| crystal | space group | functional | result |
|---|---|---|---|
| trigonal MgZn5O6 | P31m, No. 157 | GGA-PBE | hole mass (harmonic mean over directions) 0.590 m_e; shear modulus (Hill average) 41.67 GPa; Young's modulus (Hill average) 112.7 GPa; energy of mixing from ZnO and MgO in the P63mc structure -4.083 meV/atom; Poisson's ratio (Hill average) 0.352; longitudinal speed of sound in a polycrystal 6.038 km/s |
| orthorhombic InGa2P2As | Imm2, No. 44 | GGA-PBE | hole mass (harmonic mean over directions) 0.106 m_e; shear modulus (Hill average) 39.80 GPa; Young's modulus (Hill average) 99.13 GPa; Poisson's ratio (Hill average) 0.245; Vickers hardness (empirical estimate) 6.010 GPa |
| orthorhombic MgSiAsP | I212121, No. 24 | r2SCAN+rVV10 | hole mass (harmonic mean over directions) 0.309 m_e; shear modulus (Hill average) 34.19 GPa; Young's modulus (Hill average) 88.76 GPa; highest zone-centre vibration of the computed cell 468.7 cm⁻¹; energy of mixing from MgSiP2 and MgSiAs2 in the I-42d structure 4.645 meV/atom; Poisson's ratio (Hill average) 0.298 |
| B3PN2 | Cmc21 | LDA | hole mass (harmonic mean over directions) 0.734 m_e |